Computed values

* chlorine substituting for oxygen in amorphous indium zinc oxide with In:Zn = 2:1, O site originally coordinated by four In atoms at 2.07, 2.15, 2.23 and 2.52 Å: HSE06 (relaxed in HSE06) (remark: a learned potential made the glass; not checked against measurements; one site in one model; includes a lasting rearrangement of the glass) Fermi level, counted upwards from the conduction band minimum, at which the ion takes two electrons and parts into a neutral O vacancy and a distant ion (charge +1) 0.64 eV
* hydroxylated m-HfO2(-111) with 2.3 terminal and 2.3 bridging OH groups per nm², band of the Hf-O stretch of O bonded to Hf and Si (mixed with the skeletal bend at Si bonded to two C, N and O; one mode per cell) at the reacting site after the step O-H* + SiMe2(NMe2)2 → O-SiMe2(NMe2)* + HNMe2, in-plane cell area of 1.3 nm²: PBEsol (remark: the product may have lower forms) mean length of the stretching bonds 2.046 Å
* reaction Zr(MeCp)* → Zr(cyclo[C(CH2)CHCHCHCH])* + H* on Al-terminated D023-ZrAl3(110): optB88-vdW//rev-vdW-DF2 (remark: the same calculation in rev-vdW-DF2 missed its lab check; the barrier may be too low, as DFT didn't follow the whole path) activation barrier from the adsorbed reactant 1.00 eV
* amorphous In-Ga oxide (In:Ga = 2:1), In atom (bonded to 5 O; to 6 O without the defect; 3.58 Å from the defect) at an O vacancy (charge 0; the missing O was bonded to 2 In and 1 Ga; nearest metals In at 1.7 Å, In at 1.9 Å, Ga at 2.0 Å, In at 3.6 Å and In at 3.8 Å): LAK on r²SCAN geometries (remark: such values missed their lab check, which had only other elements; a learned potential made the glass) quadrupole coupling C_Q of ¹¹⁵In 360 MHz
* gold at the Σ17 (530)[001] symmetric tilt boundary of bcc Mo, substituted for the most compressed Mo atom, one solute atom per 0.87 nm² of grain boundary: r2SCAN (remark: this method missed its lab check) segregation energy from a substitutional site in bulk Mo (negative if bound) -0.74 eV
* gaseous Mg(OH)(dmap), name: (1-dimethylamino-2-propoxo)(hydroxo)magnesium: G0W0@ωB97X-D3(BJ)//ωB97X-D3(BJ) (remark: not checked against measurements) binding energy of occupied level 8 (counted from the highest, with levels of like energy grouped) 13.5 eV, binding energy of occupied level 9 (counted from the highest, with levels of like energy grouped) 14.0 eV, binding energy of occupied level 10 (counted from the highest, with levels of like energy grouped) 14.5 eV, binding energy of occupied level 11 (counted from the highest, with levels of like energy grouped) 14.9 eV, binding energy of occupied level 12 (counted from the highest, with levels of like energy grouped) 14.9 eV, binding energy of occupied level 13 (counted from the highest, with levels of like energy grouped) 15.6 eV
* the reaction N(CH3)2* → CH3NCH2* + H* on Mo/Si-terminated tetragonal MoSi2(110): harmonic transition-state theory on RPBE//rev-vdW-DF2 log10 of the forward rate constant in s⁻¹ (200 °C) 2.5, log10 of the forward rate constant in s⁻¹ (300 °C) 4.1, log10 of the forward rate constant in s⁻¹ (400 °C) 5.3, log10 of the backward rate constant in s⁻¹ (300 °C, per site at unit coverages) 4.4
* CNTi2 (I4_1/amd), Nb atom occupying a Ti lattice site (NbTi), ordered phase of the alloy: PBEsol on r²SCAN geometries (remark: not checked against measurements) solution energy (against bulk Nb and bulk Ti) 1.02 eV
* bare Rh(111), surface Rh atom (bonded to 9 Rh, and to Cl and W of the adsorbate; 0.1 Å above the adsorbate-free surface's top heavy atom; one of 2 alike) beside the adsorbed product of the step WCl5 → WCl4* + Cl*, coverage 1.01 per nm²: r²SCAN on r²SCAN+rVV10 geometries (remark: the product may have lower forms) Bader charge of Rh (ground state) -0.01 e, Bader charge of Rh (with the core hole, counting its charge) -0.12 e, range of the initial-state Rh 3d5/2 shifts over the like atoms (highest less lowest) 0.07 eV
* regular Zn-O bond near the a-HfO2/a-InGaZn4O7 interface, 1.9 Å into the amorphous InGaZn4O7 from interface 2, total charge 0, reaction: Zn-O + H2O → Zn-OH + H-O: HSE06 (remark: one path at one site in one model; the top is that of the reactants' approach, before the bond breaks; not checked against measurements) energy of the transition state relative to the neutral site alone and H2O in the gas 0.57 eV
* oxygen interstitial close to the amorphous SiO2/amorphous InGaZnO4 interface, interface #1, 4.7 Å into a-InGaZnO4, bonds: In ×1, O ×1, Zn ×1 for charge +2 and Ga ×1, In ×1, Zn ×1 for charge -2: TASK (remark: one site in one model; the glass itself may hold the carrier; not converged with the cell's size; its depth differs with its charge; the same calculation in HSE06 missed its lab check) transition level above valence band of amorphous InGaZnO4 (+1/0) 0.34 eV
* Al3InP4 (P-43m), Ga atom occupying an In lattice site (GaIn), ordered alloy, chemical potentials referenced to the elemental phases: rev-vdW-DF2 with HSE06 band edges (remark: not checked against measurements) formation energy with Fermi level in mid gap -0.53 eV, most stable charge with Fermi level in mid gap 0.00 e
* hydroxyl-terminated α-Al2O3(0001) at a bridging OH coverage of 15.3 nm⁻², C atom (bonded to O and 2 C; one of 6 alike) of intact adsorbed In(acac)3, 0.73 nm⁻² coverage: PBEsol ΔSCF on r²SCAN+rVV10 geometries (remark: its lab check passed, but had no case like this; less sure, as electrons probably drifted into a level that the hole pulls down) core-level C 1s binding energy (from the vacuum level of the adsorbate-free surface, calibrated to one measured line) 291.30 eV
* extra Ge atom in amorphous phosphosilicate with eight Si per P, q = +2, EF = Eg/2 above the VBM, average of the lowest-energy sites of all cells: r2SCAN (remark: not checked against measurements; the glass is a bond-switching model) solution energy (against bulk Ge) 2.97 eV, solution energy (against a free Ge atom) -0.91 eV
* In-Ga-Zn oxide (amorphous, 1:3:6 metal atomic ratio), O atom (bonded to 1 Ga and 3 Zn; 3.33 Å from the defect) at an O vacancy holding one H (charge +1; as H on metal; the missing O was bonded to 2 Ga and 2 Zn; nearest metals Zn at 1.8 Å, Ga at 1.9 Å, Ga at 2.4 Å, Zn at 2.4 Å and Ga at 3.5 Å): r2SCAN (remark: not checked against measurements; a learned potential made the glass; without the cell's charged background, about 0.2 eV higher per unit of positive charge; with the core hole its sign may differ) initial-state O 1s binding-energy shift (relative to its element's mean in the defect-free film) 0.12 eV, initial-state O 1s binding-energy shift (relative to the same atom without the defect) 0.17 eV
* CuAu-type As2GaIn, Be atom occupying a Ga lattice site neighboring a S atom occupying an As lattice site (BeGa–SAs), layer-by-layer In/Ga ordering on (001) in place of the nearly random real alloy, charge q = 0, Cs-symmetric: r2SCAN bond length Be-S (at the defect, 64-site cell, one k-point) 2.323 Å, net spin moment 0 μB
* a-GaZnO (Ga:Zn = 2:1), O atom (bonded to 2 Ga and 1 Zn; 3.99 Å from the defect) at interstitial H (charge +1; as a hydroxyl; nearest metals Ga at 2.3 Å, Zn at 2.6 Å, Zn at 2.6 Å, Ga at 3.0 Å and Zn at 3.3 Å): r2SCAN (remark: not checked against measurements; a learned potential made the glass; without the cell's charged background, about 0.2 eV higher per unit of positive charge; with the core hole its sign may differ) initial-state O 1s binding-energy shift (relative to its element's mean in the defect-free film) 0.33 eV, initial-state O 1s binding-energy shift (relative to the same atom without the defect) 0.32 eV
* Ti-substituted Zn2SnO4 (P4122) (6.25% Sn-site substitution, [Ti] = 7.7×10²⁰ cm⁻³), periodically repeated neutral dopants, lattice constants fixed at the undoped r2SCAN values, no SOC: LAK on r²SCAN geometries (remark: not checked against measurements) mean energy of the lowest Ti d level in the conduction band (above the valence band edge) 3.65 eV, bottom of the lowest Ti d level in the conduction band (above the valence band edge) 3.48 eV, top of the lowest Ti d level in the conduction band (above the valence band edge) 3.78 eV, filling of the lowest Ti d level in the conduction band 0.0 %, share on Ti of the lowest Ti d level in the conduction band 77 %
* non-crystalline Ga2O3, reaction Ga-O + H2S → Ga-SH + H-O of one molecule with one Ga-O bond, at one 1.79 Å bond picked for a low transition state and for a low product, with the attacked Ga bonded to 4 O, and the leaving O to 2 Ga at an angle of 103° to the bond, in the product: r²SCAN+rVV10 (remark: a learned potential made the glass; other bonds change too; the molecule falls apart with next to no barrier; the attacked bond doesn't fully break) Bader charge of the attacked Ga 1.88 e, Bader charge of the leaving O -1.29 e, Bader charge of the molecule's S -0.49 e, Bader charge of the transferred H 0.64 e
* (2×2)-O/Ir(111), 0.25 ML in fcc hollow sites, band of the skeletal bend at CH bonded to two C and Pt (mixed with the skeletal bend at C bonded to three C and Pt; one mode per cell) at the reacting site after the step Pt(MeCp)Me3 → C9H15Pt* + H* (Pt(MeCp)Me3 dissociates at a C-H bond of the ring's methyl), in-plane cell area of 1.0 nm²: rev-vdW-DF2 (remark: not checked against measurements; the product may have lower forms) infrared intensity (per cell, field normal to the surface) 3.8 km/mol
* Ge–O rupture in Ge(GeH3)3–OGeH3 by HF2⁻ in aqueous medium (cluster model, native GeOx), 3 additional explicit water molecules, 1 M etchant, associative mechanism: PBE0-D3(BJ)/SMD//B3LYP-D4 (remark: this method missed its lab check; the change with temperature is unreliable) log10 of the Eyring rate per bond in s⁻¹ (80 °C, 1 mol/L of etchant) 0.8
* the reaction CH3CH* → CH3* + CH* on Al-terminated Ni2Al3(10-11): harmonic transition-state theory on rev-vdW-DF2 (remark: this method missed its lab check on barriers) log10 of the forward rate constant in s⁻¹ (200 °C) -1.9, log10 of the forward rate constant in s⁻¹ (300 °C) 0.9, log10 of the forward rate constant in s⁻¹ (400 °C) 2.8, log10 of the backward rate constant in s⁻¹ (300 °C, per site at unit coverages) -9.4
* gas-phase dissociation VCl3(NMe2)⁺ → VCl3 + NMe2⁺ (rearranged): ωB97M-V//ωB97X-D3(BJ) (remark: not checked against measurements; unsure, as CCSD(T) disagrees; the double hybrid and the other functionals disagree; the ion is at best metastable) dissociation energy at 0 K -0.29 eV
* amorphous In-Ga oxide (In:Ga = 1:5), O atom (bonded to 3 Ga; 3.04 Å from the defect) at an O vacancy (charge +2; the missing O was bonded to 3 Ga; nearest metals Ga at 1.9 Å, Ga at 1.9 Å, Ga at 2.0 Å, Ga at 3.5 Å and Ga at 3.6 Å): r2SCAN (remark: such values missed their lab check; a learned potential made the glass) quadrupole coupling C_Q of ¹⁷O 4.41 MHz, field-gradient asymmetry η 0.84